Task: estimate the RPBE//rev-vdW-DF2 result for CO2 adsorbed on Si-terminated tetragonal MoSi2(112) (remark: the same calculation in rev-vdW-DF2 missed its lab check).
Answer: adsorption energy (negative values indicate binding) -0.12 eV and ΔE<sub>f</sub> (vs. H<sub>2</sub>O(g), CH<sub>4</sub>(g), H<sub>2</sub>(g)) 1.90 eV

Task: estimate the PBEsol + Boltzmann transport result for Si-terminated fluorite CoSi2(100) roughened by a half-monolayer strip of its own atoms between two straight steps (steps about 15.0 Å apart, 113 Å² surface cell) (remark: the same calculation in r2SCAN missed its lab check on pure metals; the bare face reconstructs in this cell).
Answer: complement of the specularity parameter, 1 - p (0 for specular scattering) 0.471, surface-scattering contribution to the resistivity–thickness product per surface, thick-film limit, averaged over current directions 7.78 μΩ cm nm, Δρ·d per surface (thick-film limit, current along [011], parallel to the steps) 4.14 μΩ cm nm and surface-scattering resistivity × thickness per surface of a thick film, for transport across the steps along [01-1] 11.38 μΩ cm nm